Computed values

crystal  symmetry  system  theory  remark  result
Th solute at the Σ7(321)[-111] STGB of fcc Ir  -  A = 0.83 nm² per solute  DFT-PBEsol  the same calculation in r2SCAN missed its lab check  segregation energy from a substitutional site in bulk Ir (negative if bound) (most stable site) -2.19 eV
hexagonal BaPdAs  P-6m2, no. 187  r2SCAN-relaxed structure  PBEsol + Boltzmann transport with a constant relaxation time  the same calculation in r2SCAN missed its lab check on Hall coefficients for a constant mean free path; without dispersion, so weakly bound layers or chains may lie too far apart; so anisotropic that a polycrystal's value can lie far from the mean  ordinary weak-field Hall coefficient at 295 K (negative if electron-like) (field along a) 3.14 ×10⁻¹⁰ m³/C; ordinary weak-field Hall coefficient at 295 K (negative if electron-like) (field along c) 5.28 ×10⁻¹⁰ m³/C; ordinary weak-field Hall coefficient at 295 K (negative if electron-like) (averaged over directions) 3.85 ×10⁻¹⁰ m³/C
hydrogen-terminated Ge(001)-2×1 surface  -  reaction SiH2Cl2(g) + H* → SiHCl2* + H2(g) (exchange with a surface group; the two bonds swap partners) at a surface Ge atom, surface cell area 2.56 nm²  r²SCAN+rVV10  -  Si-Ge distance at the transition state (a bond that the reaction forms) 2.75 Å; H-H distance at the transition state (a bond that the reaction forms) 1.22 Å; Si-H distance at the transition state (a bond that the reaction breaks) 1.64 Å; Ge-H distance at the transition state (a bond that the reaction breaks) 1.82 Å; lower bound on the transition state's imaginary frequency 1048 cm-1
1.0×10²¹ cm⁻³ Ga-doped SiC (polytype 4H, P63mc, Si-site dopant fraction 2.08%)  -  neutral dopant in a periodic supercell, hexagonal site with 4 C neighbors, undoped r2SCAN lattice parameters, 3m site symmetry, without SOC  DFT-r2SCAN  the same calculation in HSE06 missed its lab check; another form is close in energy, and other methods may prefer it  calculated change in the band gap (undoped host with as many holes in jellium) 0.025 eV; optical effective mass (undoped host with as many holes in jellium) 1.08 m_e; unscreened plasma energy (undoped host with as many holes in jellium) 1.13 eV
gaseous GeMe3(NHtBu)  -  name: (tert-butylamino)trimethylgermane  binary-encounter-Bethe (BEB) theory on Hartree-Fock orbitals with an ωB97M-V threshold  not checked against measurements  total electron-impact ionization cross section at 10 eV 0.360 Å²; total electron-impact ionization cross section at 12 eV 0.881 Å²; total electron-impact ionization cross section at 15 eV 2.74 Å²; total electron-impact ionization cross section at 20 eV 8.39 Å²; total electron-impact ionization cross section at 30 eV 16.7 Å²; total electron-impact ionization cross section at 50 eV 23.6 Å²
o-hafnium(IV) oxide  Pca21, no. 29  oxygen–hydrogen defect pair (O_i–H_i), charge 0, spin 1/2, about C1 symmetry, nucleus: O with 1 H at 0.99 Å and 3 Hf at 2.14 to 2.40 Å, part of the defect, 2.29 Å from the atom with the most spin  r²SCAN on HSE06 geometries  this charge is never the stable one; the electron may be partly the host's own; in a test radical the isotropic part was over 25% off the all-electron value  isotropic ¹⁷O hyperfine coupling a -11.1 MHz; axial ¹⁷O hyperfine coupling b (A∥ = a + 2b) -3.44 MHz
gaseous GeF4  -  -  PBE0-D3(BJ)  -  Ge-F distance (centre to ligand) 1.686 Å; intrinsic atomic orbital charge on the central Ge 2.05 e; Bader charge on the central Ge 2.73 e
fluorine substituting for oxygen in amorphous gallium zinc oxide with Ga:Zn = 5:1  -  charge: +1, species: fluoride, F neighbors: Ga 1.80 Å, Ga 1.98 Å  DFT-r2SCAN  a learned potential made the glass  highest harmonic wavenumber of the defect's atoms, with the host held 592 cm-1; Bader charge of that F -0.78 e
gas-phase dissociation SiMe2(NHMe) → SiMe2 + NHMe  -  -  ωB97M-V//ωB97X-D3(BJ)  not checked against measurements  bond dissociation energy at 0 K 3.03 eV
indium monophosphide  -  tantalum-for-indium substitution (Ta_In), charge state 0, 2 unpaired spins  HSE06 (partly with r²SCAN force constants) + T-matrix and Boltzmann transport  the same calculation in r2SCAN missed its lab check; leaves out scattering by the defect's spin or reorientation; from a small supercell, whose images affect the defect strongly  lattice thermal conductivity at 300 K (1e17 defects/cm³) 71.7 W/(m K); lattice thermal conductivity at 300 K (1e18 defects/cm³) 71.1 W/(m K); lattice thermal conductivity at 300 K (1e19 defects/cm³) 66.4 W/(m K); lattice thermal conductivity at 300 K (1e20 defects/cm³) 45.0 W/(m K); lattice thermal conductivity at 300 K (1e21 defects/cm³) 18.8 W/(m K)
aluminium arsenide  -  interstitial lithium atom (Li_i)  DFT-r2SCAN  -  Bader charge of the Li atom (defect charge +1) 0.86 e
Si-Ge bond breaking by F⁻(aq) in SiGe modeled as a SiH3-GeH3 cluster  -  associative attack at 1 molar etchant, with 3 more water molecules included explicitly  LC-ωPBE-D3(BJ)/SMD//B3LYP-D4  this method missed its lab check  Gibbs energy of the product complex relative to the separated reactants (25 °C) -16.3 kJ/mol